{"compound": "antiparallel-stacked HfSe₂ bilayer (interlayer sliding, AbC AcB → AbC BaC)", "system": "εxx = εyy = +2%, atomic planes listed from the bottom, A/B/C for anions and a/b/c for cations", "method": "LDA", "remark": "not checked against measurements", "2D elastic constant C11 of one layer [N/m]": 66.7, "2D elastic constant C12 of one layer [N/m]": 9.6}
{"compound": "YNi12B6", "space_group": "R-3m", "system": "r2SCAN structure", "method": "r2SCAN", "ballistic conductance per area (across the (0001) plane) [×10¹⁵ S/m²]": 0.584, "ballistic conductance per area (across the (10-10) plane) [×10¹⁵ S/m²]": 0.525, "ballistic conductance per area (across the (11-20) plane) [×10¹⁵ S/m²]": 0.516, "ballistic conductance per area (across the (10-11) plane) [×10¹⁵ S/m²]": 0.548}
{"compound": "an isolated pair of neutral He and Se atoms", "system": "lowest electronic state found, relative to the separate atoms", "method": "scalar-relativistic ωB97M-V", "remark": "not checked against measurements", "interaction energy (1.3 Å apart) [eV]": 3.290, "interaction energy (1.4 Å apart) [eV]": 2.416, "interaction energy (1.5 Å apart) [eV]": 1.910, "interaction energy (1.6 Å apart) [eV]": 1.621, "interaction energy (1.8 Å apart) [eV]": 1.376, "interaction energy (2 Å apart) [eV]": 0.722}
{"compound": "Hf₀.₂₅Zr₀.₇₅O₂ with the monoclinic P21/c structure, Ba acceptors on 6.25% of the cation sublattice, O-site vacancies (3.12%) providing charge compensation", "system": "σ = 0, single SQS configuration, Zr₂₃Hf₇Ba₂O₆₂", "method": "r2SCAN", "remark": "not checked against measurements", "shortest edge of the pseudocubic cell [Å]": 5.128, "middle edge of the pseudocubic cell [Å]": 5.284, "longest edge of the pseudocubic cell [Å]": 5.324}
{"compound": "interface-adjacent O vacancy in the SiO₂/4H-SiC(11̄00) heterostructure", "system": "4.6 Å deep in the a-SiO₂ layer measured from interface 2, bonded to 2 Si", "method": "HISS", "remark": "one site in one model; one charge is only metastable; the same calculation in HSE06 missed its lab check", "transition level above valence band of 4H-SiC (0/-1) [eV]": 3.82, "transition level above valence band of 4H-SiC (-1/-2) [eV]": 4.36}
{"compound": "the gas-phase dissociation AuCl(PMe3) → AuCl + PMe3", "method": "PBE0-D3(BJ)//ωB97X-D3(BJ)", "remark": "not checked against measurements", "bond dissociation energy at 0 K [eV]": 3.18}
{"compound": "monoclinic hafnia", "system": "F dopant on an O site paired with an O monovacancy, charge 0, spin 1/2, on the O site with 4 Hf at a mean 2.20 Å and the O site with 3 Hf at a mean 2.08 Å, about C1 symmetry, nucleus: Hf with 6 O at 2.04 to 2.25 Å, 3.29 Å from the atom with the most spin", "method": "HSE06", "net spin on the atom (in its Voronoi cell) [electrons]": 0.084, "net s spin on the atom (in its PAW sphere) [electrons]": 0.001, "net p spin on the atom (in its PAW sphere) [electrons]": 0.003, "net d spin on the atom (in its PAW sphere) [electrons]": 0.050}
{"compound": "octafluorocyclobutane adsorbed on 4H-SiC(0001), with one H on each top Si atom", "system": "adsorbed as the whole molecule, 1.02 per square nanometre", "method": "r2SCAN+rVV10", "net Bader charge on the adsorbate [e]": -0.03, "vacuum level shift on adsorption [eV]": -0.04}
{"compound": "reaction Ni(CO)₂(N₂)(g) + e⁻ → Ni(CO)(N₂)(g) + CO⁺(g) + 2e⁻", "method": "PBE0-D3(BJ)//ωB97X-D3(BJ)", "remark": "not checked against measurements", "thermochemical threshold energy at 0 K [eV]": 15.34}
{"compound": "alpha-germanium", "system": "Hg at a substitutional site, at the measured lattice, charge -2, atom: Ge with 3 Ge at 2.42 to 2.43 Å and 1 Hg at 2.50 Å, 2.5 Å from the defect", "method": "PBEsol ΔSCF on r2SCAN geometries", "remark": "such values missed their lab check; one k-point can split like atoms by about 0.3 eV", "core-level Ge 2p binding-energy shift (relative to the perfect crystal) [eV]": -0.85}
{"compound": "θ-aluminum oxide", "space_group": "#12", "system": "Al monovacancy paired with an O monovacancy, charge -2, spin 1/2, on the Al site with 4 O at a mean 1.77 Å and the O site with 3 Al at a mean 1.83 Å, about Cs symmetry, nucleus: Al with 6 O at 1.84 to 1.96 Å, part of the defect, 4.75 Å from the atom with the most spin", "method": "r2SCAN on HSE06 geometries", "quadrupole coupling eQVzz/h of ²⁷Al [MHz]": 5.06, "net spin on the atom (in its Voronoi cell) [electrons]": 0.000}
{"compound": "a-InGaZnO₄ (low density, 4.75 g/cc)", "system": "In atom (neighbours O at 2.01, 2.07, 2.14, 2.16 and 2.36 Å; nearest metal Ga at 3.29 Å; 4.99 Å from the defect) at an O vacancy (charge +1; the missing O was bonded to 1 In and 2 Ga; nearest metals Ga at 1.9 Å, In at 2.2 Å, Ga at 2.6 Å, Zn at 3.2 Å and Zn at 3.3 Å)", "method": "r2SCAN", "remark": "a learned potential made the glass; this form is never the stable one in HSE06", "net s spin on the atom (in its PAW sphere) [electrons]": 0.006, "net p spin on the atom (in its PAW sphere) [electrons]": 0.003, "net d spin on the atom (in its PAW sphere) [electrons]": 0.001}
{"compound": "gas-phase reaction [Sr(NH2)2]2 → 2 Sr(NH2)2", "method": "a collision-limit estimate on PBE0-D3(BJ)", "remark": "not checked against measurements", "log10 of an upper bound on the high-pressure rate constant in s⁻¹ (200 °C)": -12.0, "log10 of an upper bound on the high-pressure rate constant in s⁻¹ (300 °C)": -6.6, "log10 of an upper bound on the high-pressure rate constant in s⁻¹ (400 °C)": -2.9}
{"compound": "gas-phase dissociative electron attachment e⁻ + InMe3(C2H4) → InMe2(C2H4) + CH3⁻", "method": "B2GP-PLYP-D3(BJ)//ωB97X-D3(BJ)", "remark": "not checked against measurements", "thermochemical threshold energy at 0 K [eV]": 2.70}
{"compound": "molybdenite (molybdenum disulphide)", "space_group": "#194", "system": "N dopant on a S site paired with a P dopant on a S site, 2H polytype, at the measured lattice, charge 0, atom: N with 3 Mo at 2.00 Å and 1 P at 2.02 Å, part of the defect", "method": "HSE06 ΔSCF on r2SCAN geometries", "remark": "such values missed their lab check", "core-level N 1s binding-energy shift (relative to N on S's site at charge -1) [eV]": 2.28}
{"compound": "MgCu2-type Al₂Lu", "method": "r2SCAN + spin-orbit coupling", "remark": "not checked against measurements", "Fermi surface area summed over both spins [Å⁻²]": 21.4, "mean Fermi velocity [×10⁵ m/s]": 5.42, "density of states at the Fermi level [states/(eV atom)]": 0.559}
{"compound": "cubic ruthenium aluminide (RuAl)", "space_group": "#221", "system": "(123)[1̄1̄1] shear loading, all other σij = 0", "method": "PBEsol", "remark": "past the first instability in r2SCAN", "true shear stress (at 21% shear strain) [GPa]": 16.1, "true shear stress (at 22.5% shear strain) [GPa]": 16.4, "true shear stress (at 24.5% shear strain) [GPa]": 15.9, "true shear stress (at 28% shear strain) [GPa]": 13.8}
{"compound": "reaction [Y(H₂O)₈]³⁺ + H₂PO₄⁻ ⇌ [Y(H₂PO₄)(H₂O)₇]²⁺ + H₂O in aqueous solution", "system": "ligand, in any protonation state: phosphate", "method": "ωB97M-V/C-PCM//B3LYP-D4 with no outer waters", "remark": "the same calculation in ωB97M-V/SMD missed its lab check", "log10 of the binding constant at 25 °C": 11.7}
{"compound": "gas-phase dissociation dmbd → CH3C(CH2)CCH2 + CH3", "system": "parent molecule: 2,3-dimethyl-1,3-butadiene", "method": "r2SCAN-D4//ωB97X-D3(BJ)", "remark": "not checked against measurements", "bond dissociation energy at 0 K [eV]": 3.42}
{"compound": "Ga-site Bi in free-standing GaSe single layer", "method": "dielectric-dependent range-separated hybrid r2SCAN", "remark": "such values missed their lab check", "transition level above valence band (0/-1) [eV]": 2.97, "transition level below conduction band (0/-1) [eV]": 0.77, "transition level relative to the vacuum level (0/-1) [eV]": -3.82, "transition level above valence band (-1/-2) [eV]": 3.64, "transition level below conduction band (-1/-2) [eV]": 0.10, "transition level relative to the vacuum level (-1/-2) [eV]": -3.16}
{"compound": "polar o-HfO₂ with 12.5% of the cations replaced by La and 3.12% of the O sites left vacant as compensation", "system": "Hf₂₈La₄O₆₂ SQS (one configuration), (111) film, in-plane strain 0% biaxial, single domain, long axis labelled 1, polarization axis labelled 3 with its sense taken from the fluorite parent", "method": "PBEsol", "remark": "not checked against measurements", "elastic constant C44 [GPa]": 71, "elastic constant C55 [GPa]": 59, "elastic constant C66 [GPa]": 83}
{"compound": "gas-phase reaction Al(C2H5)3 → Al(C2H5)2 + C2H5", "method": "a collision-limit estimate on PBE0-D3(BJ) with Lindemann falloff", "remark": "not checked against measurements", "log10 of an upper bound on the rate constant in s⁻¹ (300 °C, in 100 Pa of N2)": -7.7}
{"compound": "amorphous SiO₂ with 4.1 Si-CH₃ groups/nm²", "system": "surface Si atom (bonded to 2 O and C, and to Cl of the adsorbate; 1.9 Å below the adsorbate-free surface's top heavy atom) beside reacted atomic Cl (bonded to the surface, from which CH3 came loose), surface coverage 0.69 nm⁻²", "method": "r2SCAN ΔSCF on r2SCAN+rVV10 geometries", "remark": "its lab check passed, but had no case like this; one small patch, and a learned potential made the glass; other products may be lower", "core-level Si 2p3/2 binding energy (from the vacuum level of the adsorbate-free surface, calibrated to one measured line) [eV]": 107.56, "core-level Si 2p3/2 binding-energy shift (relative to the substrate's own line) [eV]": -0.53, "initial-state part of the Si 2p3/2 shift (relative to the substrate's own line) [eV]": -0.31, "final-state (screening) part of the Si 2p3/2 shift (relative to the substrate's own line) [eV]": -0.22}
{"compound": "hexagonal tungsten carbide (WC)", "space_group": "#187", "system": "neutral C monovacancy, reference state for the removed atom: pure C", "method": "r2SCAN+rVV10 on rescaled r2SCAN geometries", "remark": "not checked against measurements", "formation energy [eV]": 2.63}